Calculated properties

Task: estimate the r²SCAN+rVV10 result for the Cs2WSe4 (001) surface [Pnma].
Answer: ionization potential 4.88 eV